Simulation summary

| formula | system | method | remark | result |
|---|---|---|---|---|
| gas-phase protolysis Pt(CH3)Cp(OH)2 + H2O → PtCp(OH)3 + CH4 | - | PW6B95-D3(BJ)//ωB97X-D3(BJ) | the same calculation in ωB97M-V missed its lab check on transition metals' reaction enthalpies | reaction enthalpy at 298 K 22.8 kJ/mol |
| the gas-phase protolysis Ti(CH3O)2Cl2 + CH3OH → Ti(CH3O)3Cl + HCl | - | PW6B95-D3(BJ)//ωB97X-D3(BJ) | the same calculation in ωB97M-V missed its lab check on transition metals' reaction enthalpies | reaction enthalpy at 298 K 17.0 kJ/mol |
| gas-phase formation of TaH3F2 and BH2F from TaH2F3 and BH3 via ligand exchange | - | PBE0-D3(BJ)//ωB97X-D3(BJ) | not checked against measurements | reaction enthalpy at 298 K 14.5 kJ/mol |
| gas-phase formation of GaH2(CH3) and SiH3CH3 from GaH(CH3)2 and SiH4 via ligand exchange | - | PW6B95-D3(BJ)//ωB97X-D3(BJ) | not checked against measurements | reaction enthalpy at 298 K -7.7 kJ/mol |
| reaction of IrF6 with H2O2 to form Ir(OOH)F5 and HF in the gas phase | - | PBE0-D3(BJ)//ωB97X-D3(BJ) | the same calculation in ωB97M-V missed its lab check on transition metals' reaction enthalpies; spin-contaminated; strong spin-orbit coupling is left out | reaction enthalpy at 298 K -83.5 kJ/mol |
| reaction of Ti(CH3O)Br3 with CH3OH to form Ti(CH3O)2Br2 and HBr in the gas phase | - | r²SCAN-D4//ωB97X-D3(BJ) | the same calculation in ωB97M-V missed its lab check on transition metals' reaction enthalpies | reaction enthalpy at 298 K -1.2 kJ/mol |
| the gas-phase oxidative addition MoHCp(CO)2 + H2 → MoH3Cp(CO)2 | - | ωB97M-V//ωB97X-D3(BJ) | this method missed its lab check on transition metals' reaction enthalpies | reaction enthalpy at 298 K -109.4 kJ/mol; Gibbs energy of reaction at 100 °C and 1 bar -62.9 kJ/mol; Gibbs energy of reaction at 200 °C and 1 bar -50.1 kJ/mol; Gibbs energy of reaction at 300 °C and 1 bar -37.2 kJ/mol; Gibbs energy of reaction at 400 °C and 1 bar -24.3 kJ/mol |
| reaction of AlH(CH3)I with HI to form AlHI2 and CH4 in the gas phase | - | PBE0-D3(BJ)//ωB97X-D3(BJ) | - | reaction enthalpy at 298 K -143.1 kJ/mol |
| reaction of TaBr2Cl3 with HCl to form TaBrCl4 and HBr in the gas phase | - | ωB97M-V//ωB97X-D3(BJ) | this method missed its lab check on transition metals' reaction enthalpies | reaction enthalpy at 298 K -3.4 kJ/mol; Gibbs energy of reaction at 100 °C and 1 bar -4.3 kJ/mol; Gibbs energy of reaction at 200 °C and 1 bar -4.6 kJ/mol; Gibbs energy of reaction at 300 °C and 1 bar -4.9 kJ/mol; Gibbs energy of reaction at 400 °C and 1 bar -5.3 kJ/mol |
| gas-phase ligand exchange Ni(tmeda)Cl2 + AlI3 → Ni(tmeda)ClI + AlClI2 | tmeda: tetramethylethylenediamine | ωB97M-V//ωB97X-D3(BJ) | not checked against measurements | reaction enthalpy at 298 K -27.5 kJ/mol; Gibbs energy of reaction at 100 °C and 1 bar -31.9 kJ/mol; Gibbs energy of reaction at 200 °C and 1 bar -33.0 kJ/mol; Gibbs energy of reaction at 300 °C and 1 bar -34.2 kJ/mol; Gibbs energy of reaction at 400 °C and 1 bar -35.3 kJ/mol |
| reaction of IrF6 with CH3CH2OH to form Ir(CH3CH2O)F5 and HF in the gas phase | - | ωB97M-V//ωB97X-D3(BJ) | this method missed its lab check on transition metals' reaction enthalpies; strong spin-orbit coupling is left out | reaction enthalpy at 298 K -67.5 kJ/mol; Gibbs energy of reaction at 100 °C and 1 bar -65.3 kJ/mol; Gibbs energy of reaction at 200 °C and 1 bar -64.3 kJ/mol; Gibbs energy of reaction at 300 °C and 1 bar -63.4 kJ/mol; Gibbs energy of reaction at 400 °C and 1 bar -62.6 kJ/mol |
| ligand-exchange reaction SiH2(CH3)[N(CH3)2] + SiH4 → SiH3N(CH3)2 + SiH3CH3 in the gas phase | - | ωB97M-V//ωB97X-D3(BJ) | not checked against measurements | reaction enthalpy at 298 K 6.6 kJ/mol; Gibbs energy of reaction at 100 °C and 1 bar -0.2 kJ/mol; Gibbs energy of reaction at 200 °C and 1 bar -2.4 kJ/mol; Gibbs energy of reaction at 300 °C and 1 bar -4.6 kJ/mol; Gibbs energy of reaction at 400 °C and 1 bar -7.0 kJ/mol |
| gas-phase insertion TiCpCl3 + SiF2 → Ti(SiClF2)CpCl2 | - | PBE0-D3(BJ)//ωB97X-D3(BJ) | the same calculation in ωB97M-V missed its lab check on transition metals' reaction enthalpies | reaction enthalpy at 298 K -119.9 kJ/mol |
| reaction of RuH2Cl2 with H2 to form RuH3Cl and HCl in the gas phase | - | ωB97M-V//ωB97X-D3(BJ) | this method missed its lab check on transition metals' reaction enthalpies; a species has a lower, rearranged form; a species is a high-lying singlet, not what would really form | reaction enthalpy at 298 K 93.9 kJ/mol; Gibbs energy of reaction at 100 °C and 1 bar 86.7 kJ/mol; Gibbs energy of reaction at 200 °C and 1 bar 84.8 kJ/mol; Gibbs energy of reaction at 300 °C and 1 bar 83.0 kJ/mol; Gibbs energy of reaction at 400 °C and 1 bar 81.3 kJ/mol |
| gas-phase protolysis RuCp2 + CH3SH → Ru(CH3S)Cp + CpH | - | PW6B95-D3(BJ)//ωB97X-D3(BJ) | the same calculation in ωB97M-V missed its lab check on transition metals' reaction enthalpies | reaction enthalpy at 298 K 210.7 kJ/mol |
| the gas-phase protolysis Mo(NH2)Cl3 + NH3 → Mo(NH2)2Cl2 + HCl | - | CCSD(T)//ωB97X-D3(BJ) | the same calculation in ωB97M-V missed its lab check on transition metals' reaction enthalpies | reaction enthalpy at 298 K 52.1 kJ/mol |
| gas-phase formation of AlH3 and SiH3CH2CH3 from AlH2(C2H5) and SiH4 via ligand exchange | - | r²SCAN-D4//ωB97X-D3(BJ) | not checked against measurements | reaction enthalpy at 298 K -1.6 kJ/mol |
| the gas-phase protolysis AlCl2F + HF → AlClF2 + HCl | - | PW6B95-D3(BJ)//ωB97X-D3(BJ) | - | reaction enthalpy at 298 K -23.8 kJ/mol |
| gas-phase protonolysis WOF4 + (CH3)2NNH2 → WO(CH3N(CH3)NH)F3 + HF | - | ωB97M-V//ωB97X-D3(BJ) | this method missed its lab check on transition metals' reaction enthalpies | reaction enthalpy at 298 K 2.2 kJ/mol; Gibbs energy of reaction at 100 °C and 1 bar 15.3 kJ/mol; Gibbs energy of reaction at 200 °C and 1 bar 18.7 kJ/mol; Gibbs energy of reaction at 300 °C and 1 bar 22.0 kJ/mol; Gibbs energy of reaction at 400 °C and 1 bar 25.1 kJ/mol |
| gas-phase formation of Y(C2H5)Cl2 and Zn(C2H5)Cl from YCl3 and Zn(C2H5)2 via ligand exchange | - | ωB97M-V//ωB97X-D3(BJ) | not checked against measurements | reaction enthalpy at 298 K 60.9 kJ/mol; Gibbs energy of reaction at 100 °C and 1 bar 58.1 kJ/mol; Gibbs energy of reaction at 200 °C and 1 bar 57.1 kJ/mol; Gibbs energy of reaction at 300 °C and 1 bar 56.1 kJ/mol; Gibbs energy of reaction at 400 °C and 1 bar 55.1 kJ/mol |
| gas-phase ligand exchange Ir(acac)(cod) + AlI3 → Ir(cod)I + Al(acac)I2 | acac: acetylacetonate, cod: 1,5-cyclooctadiene | PW6B95-D3(BJ)//ωB97X-D3(BJ) | not checked against measurements | reaction enthalpy at 298 K -99.1 kJ/mol |
| gas-phase formation of ReClF5 and AlCl2F from ReF6 and AlCl3 via ligand exchange | - | ωB97M-V//ωB97X-D3(BJ) | not checked against measurements; strong spin-orbit coupling is left out | reaction enthalpy at 298 K -11.8 kJ/mol; Gibbs energy of reaction at 100 °C and 1 bar -18.2 kJ/mol; Gibbs energy of reaction at 200 °C and 1 bar -19.8 kJ/mol; Gibbs energy of reaction at 300 °C and 1 bar -21.3 kJ/mol; Gibbs energy of reaction at 400 °C and 1 bar -22.8 kJ/mol |
| formation of RhH(GeH3)Cl(PF3) from RhCl(PF3) and GeH4 by gas-phase oxidative addition | - | ωB97M-V//ωB97X-D3(BJ) | this method missed its lab check on transition metals' reaction enthalpies | reaction enthalpy at 298 K -159.3 kJ/mol; Gibbs energy of reaction at 100 °C and 1 bar -103.9 kJ/mol; Gibbs energy of reaction at 200 °C and 1 bar -88.8 kJ/mol; Gibbs energy of reaction at 300 °C and 1 bar -73.9 kJ/mol; Gibbs energy of reaction at 400 °C and 1 bar -59.1 kJ/mol |
| abstraction reaction Si(CH3)4 + CH3 → Si(CH2)(CH3)3 + CH4 in the gas phase | - | r²SCAN-D4//ωB97X-D3(BJ) | - | reaction enthalpy at 298 K -14.2 kJ/mol |
| gas-phase addition of HF to OsO4 to form OsO3(OH)F | - | CCSD(T)//ωB97X-D3(BJ) | not checked against measurements | reaction enthalpy at 298 K 63.2 kJ/mol |
| reaction of W(CH3O)Cl5 with CH3OH to form W(CH3O)2Cl4 and HCl in the gas phase | - | r²SCAN-D4//ωB97X-D3(BJ) | the same calculation in ωB97M-V missed its lab check on transition metals' reaction enthalpies | reaction enthalpy at 298 K -60.4 kJ/mol |
| gas-phase abstraction reaction of O atoms with SiH3N(CH3)2 to give SiH3N(CH2)(CH3) and OH | - | PBE0-D3(BJ)//ωB97X-D3(BJ) | - | reaction enthalpy at 298 K -53.9 kJ/mol |
| vapor-phase SiHCl insertion into a bond of GeH4 producing GeH3SiH2Cl | - | PW6B95-D3(BJ)//ωB97X-D3(BJ) | - | reaction enthalpy at 298 K -198.6 kJ/mol |
| the gas-phase ligand exchange HfHCl3 + AlH3 → HfH2Cl2 + AlH2Cl | - | PBE0-D3(BJ)//ωB97X-D3(BJ) | not checked against measurements | reaction enthalpy at 298 K 48.9 kJ/mol |
| gas-phase oxidative addition Rh(hfac)(CO)2 + SiH2Cl2 → RhH(SiHCl2)(hfac)(CO)2 | hfac: hexafluoroacetylacetonate | r²SCAN-D4//ωB97X-D3(BJ) | the same calculation in ωB97M-V missed its lab check on transition metals' reaction enthalpies | reaction enthalpy at 298 K -16.0 kJ/mol |
| the gas-phase protolysis WBr5 + (CH3)2NNH2 → W(CH3N(CH3)NH)Br4 + HBr | - | PBE0-D3(BJ)//ωB97X-D3(BJ) | the same calculation in ωB97M-V missed its lab check on transition metals' reaction enthalpies; strong spin-orbit coupling is left out | reaction enthalpy at 298 K -57.5 kJ/mol |
| gas-phase formation of ScH2Br and BH2Br from ScHBr2 and BH3 via ligand exchange | - | ωB97M-V//ωB97X-D3(BJ) | not checked against measurements | reaction enthalpy at 298 K 134.8 kJ/mol; Gibbs energy of reaction at 100 °C and 1 bar 129.5 kJ/mol; Gibbs energy of reaction at 200 °C and 1 bar 127.7 kJ/mol; Gibbs energy of reaction at 300 °C and 1 bar 125.7 kJ/mol; Gibbs energy of reaction at 400 °C and 1 bar 123.6 kJ/mol |